{"formula": "cubic indium phosphide", "sg": "F-43m", "case": "O_P, defect charge +1, local symmetry Td", "xc": "HSE06 at r²SCAN's lattice", "average distance between the defect O and its 4 neighbouring In atoms in a supercell of 64 lattice sites sampled at a single k-point [angstrom]": 2.372}